First-principles data

TlTaSe₃ in P6₃mc by PBE -> volume 28 Å³ per atom
V₂BeB₆ in P6/mmm by PBE -> volume 8 Å³ per atom
KZn₄AsP₂ in P4/mmm by r2SCANh -> net moment 0.0 μB per atom
Li6OS2 in Fm-3m by PBE -> theoretical band gap 1.4 eV